Computed values

Crystal & Case & Functional & Remark & Ga 2p binding energy relative to the average for gallium in the defect-free film [eV] \\
\hline
amorphous InGaZnO4 of low density (5.24 g/cm³) & Ga atom (with a share of the trapped electrons; neighbours O at 1.86, 1.89 and 1.95 Å; nearest metal Ga at 2.58 Å; 1.44 Å from the defect) at an O vacancy holding one H (charge -1; as H on metal; the missing O was bonded to 2 Ga and 1 Zn; nearest metals Ga at 1.4 Å, Ga at 1.4 Å, Zn at 1.9 Å, Ga at 3.8 Å and In at 3.8 Å) & HSE06 ΔSCF on r2SCAN geometries & not checked against measurements; a learned potential made the glass; metals trap two of the electrons, and in HSE06 such forms are almost never as stable as charge +1; without the cell's charged background, about 0.2 eV higher per unit of positive charge & -0.44 \\